## ordered Rb$_{0.5}$K$_{0.5}$Cl [#123], +1.5% [100] uniaxial strain
PW91 results
strain energy: 0.430 meV/atom
stress along the uniaxial loading direction (positive for tension): 0.259 GPa